| Crystal | System | Functional | Remark | Fermi level above the 4H-SiC VBM at which charge states +1 and 0 have equal formation energy [eV] |
|---|---|---|---|---|
| O vacancy with added H and F near the interface of SiO2 on the polar faces of 4H-SiC | 0.9 Å into the amorphous SiO2 from interface 1, the Si face (0001) of 4H-SiC against SiO2 | HISS | one site in one model; a metastable level in HSE06; its depth differs with its charge; the same calculation in HSE06 missed its lab check | 0.42 |